Mg2Al2Se3Te2 (P-3m1) was studied in PBEsol+D3(BJ), where its bulk modulus B_0 equals 43 GPa.

Rb2AgCl7 (C2/m) was studied in PET-MAD-S 1.6 (machine-learned potential), where its lowest zone-center optical phonon frequency (negative if imaginary) equals 41.54 cm-1.

Within hybrid DFT (HSE06), a neutral vacant Hf site (Va_Hf) in Hf2NbPd9 (P4/mmm) (24-site supercell, all Δμ = 0 relative to the elemental phases) (remark: doubtful: it includes the strain energy of another functional's geometry) is found to have an energy of formation of 2.40 eV.

Within hybrid DFT (HSE06), BiAs7Se12 (Pm) is found to have a volumetric mass density of 5.105 g/cm^3, a nearest-neighbor distance averaged over all atoms of 2.441 Å, a unit cell dimension a of 11.30 Å, a b of 3.750 Å, a unit cell dimension c of 12.91 Å and a conventional unit-cell parameter β of 90.49 degrees.

HfTa3Si2(110) (Fmm2) (slab thickness = 4.4 Å) was studied in HISS+SOC, where its vacuum work function equals 4.09 eV.

Within DFT (LDA), I substituting for Br (site 1 of 8) in RbBr4 (P1) (1 in 24) is found to have a substitution energy of 0.20 eV.

Within PET-OMAD-S+D3(BJ) (machine-learned potential), ordered Cs0.5K0.5Au (P4/mmm) is found to have a volume of 29.6 Å^3/atom.

MoCo3Al2(110) (P4/mmm) (slab thickness = 3.9 Å) was studied in DFT-PBEsol, where its D(E) averaged from about 0.2 eV below to about 0.2 eV above E_F equals 1.198 states/eV per atom and its spin polarization near E_F equals -21.71 %.

Within DFT-PBEsol, Y5Sc3P8 (R-3m) is found to have a Voigt–Reuss–Hill shear modulus of 62.01 GPa, an E_VRH of 153.0 GPa, an elastic stiffness coefficient c11 of 173.8 GPa, an elastic stiffness coefficient c12 of 48.22 GPa, an elastic stiffness coefficient c13 of 64.98 GPa and an elastic stiffness coefficient c33 of 156.2 GPa.

A neutral As antisite on the Cu site (As_Cu) (4-fold site) in La2Cu3AuAs4 (P-4m2) (40-site supercell, all Δμ = 0 relative to the elemental phases) was studied in DFT-PBEsol, where its energy of formation equals 1.52 eV.

Nb replacing Se (Nb_Se) in Li4SeO5 (C2/c) (on 1 of 4 sublattice sites) was studied in mBEEF (remark: doubtful: it includes the strain energy of another functional's geometry), where its substitution energy equals -5.42 eV.

The (11-20) surface of MgPb3SnS5 (R3m) (6.1 Å film) was studied in PET-MAD-S 1.6 (machine-learned potential), where its specific surface energy equals 0.54 J/m^2.

RbAgC2(110) (P4/mmm) (slab thickness = 18.9 Å) was studied in BLYP, where its ionisation energy equals 4.79 eV.

Tl replacing In (Tl_In) (site 1 of 4) in ordered In0.5Ga0.5Te (P3m1) (Tl doping level: 25%) was studied in rev-vdW-DF2, where its D(E) averaged from about 0.4 eV below to about 0.4 eV above E_F equals 0.071 states/eV per atom.

Within hybrid DFT (HSE06), RhPt2Cu8(001) (C2/m) (slab thickness = 11.1 Å) (remark: doubtful: it includes the strain energy of another functional's geometry) is found to have a specific surface energy of 1.74 J/m^2.

Within DFT-PBEsol, a neutral C antisite on the S site (C_S) in Y4CNS2 (P-3m1) (simulation box of 32 atoms) is found to have a D(E) averaged from about 0.4 eV below to about 0.4 eV above E_F of 0.205 states/eV per atom.

Within DFT-PBEsol, Mg2Ag2Ga2Se5I (Cm) (middle pair) (remark: doubtful) is found to have a pairwise interaction energy ΔE_int (positive = repulsive) of -0.205 eV.

ordered Hg0.5Zn0.5S0.75Se0.25 (Cm) was studied in MACE-MPA-0 (machine-learned potential), where its bulk modulus B_0 equals 54 GPa.

Ba2PbF6 (Immm) was studied in MGGAC, where its electron band mass equals 0.92 mₑ.

Within r2SCAN+D3(BJ), Pb substituting for Ta in 2H-TaS2 (P63/mmc) (1 in 8) is found to have a unit cell dimension a of 3.389 Å, a unit cell dimension c of 12.14 Å, an average bond length at the dopant site (6 nearest neighbors) of 2.677 Å and a lattice volume change on a per-atom basis of 4.601 %.

Mg replacing Sc (Mg_Sc) in ScGaAlN3 (Cmc21) (on 1 of 4 sublattice sites) was studied in DFT-PBEsol (remark: doubtful), where its total spin moment m_s of the cell equals 0.274 μ_B and its maximum atom-resolved spin moment equals 0.049 μ_B.

Al replacing Ge (Al_Ge) (5-fold site) in LaCuNiGe2 (Cmme) (on 1 of 12 sublattice sites) was studied in hybrid DFT (HSE06), where its D(E) averaged from about 0.4 eV below to about 0.4 eV above E_F equals 0.328 states/eV per atom.

W3MoSeTe7 (P3m1) was studied in HISS, where its calculated largest gap near E_F equals 1.057 eV and its calculated highest occupied to lowest unoccupied eigenvalue gap equals 1.057 eV.

Bi replacing Te (Bi_Te) (next to 3 Pb and 3 Sn) in Pb3Sn2HgTe6 (P-1) (on 1 of 18 sublattice sites) was studied in DFT-PBEsol, where its substitution energy equals 1.05 eV.